Si4TaTiZr2 (#6), SL with (m, n) = (2, 2)
functional: r2SCAN
remark: doubtful: it includes the strain energy of another functional's geometry
formation energy per atom: -0.79 eV per atom

CrN2Ti (#129), SL with (m, n) = (2, 2)
functional: PBEsol
remark: not the ground state
formation energy per atom: -1.22 eV per atom

ordered ZrMo0.5W0.5Ge2Si2 (#25), SL with (m, n) = (1, 1)
functional: r2SCAN
atomic volume: 15.7 Å³ per atom

AgFLi (#12), SL with (m, n) = (2, 2)
functional: AM05
formation energy per atom: -1.58 eV per atom

Pt2NiPdGe4 (P21), 2 + 2 superlattice
functional: PBE
theoretical band gap: 0.00 eV

CoNi2Pd2 (#160)
functional: PET-OMat-S (machine-learned potential)
incompressibility: 181 GPa

NbS2Te2W (#160), SL with (m, n) = (1, 1)
functional: PBE+D3(BJ)
remark: doubtful
D(E) averaged from about 0.4 eV below to about 0.4 eV above EF: 0.449 states/eV per atom

ClCsI2Sn (#123)
functional: r2SCAN
atomic volume: 43.6 Å³ per atom

CoMnNiPd (#47)
functional: SevenNet-l3i5 (machine-learned potential)
Debye temperature (elastic): 379.8 K

Cr2Se2Te, 2D sheet
functional: rev-vdW-DF2
a-axis length: 3.660 Å
average nearest-neighbor distance ⟨dNN⟩: 2.579 Å
thickness d from the bottommost to the topmost atom: 6.107 Å

CoO2, 2D sheet, 2L, θ = 0°, O aligned over a deeper O atom
functional: r²SCAN+D3(BJ)
electron work function: 8.09 eV

InO3Sc (#156), SL with (m, n) = (3, 3)
functional: PBEsol
atomic volume: 11.6 Å³ per atom

ordered CsVI1.5Br1.5 (#187), SL with (m, n) = (1, 1)
functional: RPBE
max. atomic spin moment ms: 2.950 μB

BiGe2SbSe5, 2D sheet, bilayer, one layer rotated by 180°, Se directly above Sb
functional: LDA
remark: doubtful
ionisation energy: 5.34 eV

CoFe4 (#87)
functional: PBEsol
formation energy per atom: -0.01 eV per atom

C, 2D sheet
functional: LDA
remark: doubtful
electron work function: 4.49 eV